First-principles data

SevenNet-0+D3(BJ) (machine-learned potential) gives AgCuF6 in No. 148 an energy of formation of -1.09 eV/atom.